According to r²SCAN, orthorhombic HoIrGe in Pnma (remark: 4f levels left out) has a calculated electronic band gap of 0.00 eV.
At the HSE06 level, monoclinic Ag₈AuV₇F₄₈ in C2/m shows a calculated electronic band gap of 1.82 eV.
At the DD-r²SCANH with spin-orbit coupling level, cubic Rb₃BiO₃ in P2₁3 shows a calculated electronic band gap of 5.67 eV.
At the r²SCAN level, tetragonal IrTa₂O₆ in P4₂/mnm shows a calculated electronic band gap of 0.00 eV.
At the PBE0 level, monoclinic Lu₂BiO₃Cl₃ in P2₁/m shows a calculated electronic band gap of 6.04 eV.
At the HSE06 level, triclinic GdAg₁₄Cd₆InSn₆Te₁₄Se₁₄ in P1 shows a calculated electronic band gap of 0.58 eV.
At the r²SCAN+U level, tetragonal Ti₃Nb₂O₁₀ in P4₂/mnm shows a calculated electronic band gap of 0.76 eV.
According to HSE06, hexagonal Cu₃Ta₇O₁₉ in P6₃/m has a calculated electronic band gap of 2.45 eV.
According to HSE06, orthorhombic BaZrP₂ in Pmmn has a calculated electronic band gap of 0.00 eV.
At the r²SCAN+rVV10 level, rhombohedral Rb₂BaCr₂O₈ in R-3m shows a calculated electronic band gap of 3.30 eV.
According to HSE06, CaYScO4 in Pnma has a calculated electronic band gap of 5.05 eV.
According to HSE06, Heusler Fe₂TiSn has a calculated electronic band gap of 0.00 eV.